Calculated properties

Q: What does PET-MAD-S 1.6 (machine-learned potential) give for SnGe₅Si₂ [P3m1, #156] (P3m1 site ordering, fraction of unlike pairs = 10%)?
A: The average volume per atom is 23.6 Å3/atom.

Task: estimate the LDA result for Ge₅S₃Se₇ [P3m1, #156] (fixed Sn₅S₃Se₇ cell).
Answer: computed Eg 0.00 eV

Task: estimate the PBE+D3 result for C₂GeSi [C2/m, #12] (under 6 GPa pressure).
Answer: electronic DOS in a window of about ±0.2 eV centered on the Fermi energy 0.149 states/eV per atom

Task: estimate the GW (G₀W₀@PBE) result for Ga₃PAs₂ [Cc, #9].
Answer: computed Eg 1.71 eV

Task: estimate the MS2 result for PtAg₃ [Pm-3m, #221].
Answer: electronic DOS in a window of about ±0.2 eV centered on the Fermi energy 0.296 states/eV per atom and ⟨vF⟩ 8.307 10⁵ m/s

Q: What does optB88-vdW give for Mo₂S₃Se [P3m1, #156]?
A: The ΔEf is -0.99 eV/atom.

Task: estimate the GGA-PBEsol result for KFe2Se3 [Cmcm].
Answer: net magnetic moment μ 0.94 Bohr magnetons per atom

Q: What does GLLB-SC give for CaMg3H8 [Immm] (at 4.5 GPa)?
A: The computed Eg is 5.47 eV.

Q: What does GGA-PBE give for V₂CsP₂ [I4/mmm, #139]?
A: The frequency of the lowest Γ-point optical mode (negative values denote imaginary frequencies) is 60.92 cm⁻¹.

Task: estimate the PBE+U result for NiIn₂F₅ [Cmcm, #63].
Answer: length of lattice vector a 9.662 angstrom, cell parameter along the b axis 5.897 angstrom and unit-cell edge length c 8.386 angstrom

Q: What does GGA-PBEsol give for NaCl-type gadolinium monosulfide?
A: The average volume per atom is 21.0 Å3/atom.

Q: What does GGA-PBEsol give for OsSr₂NaS₆ [Fm-3m, #225] (under 6 GPa pressure)?
A: The computed Eg is 0.00 eV.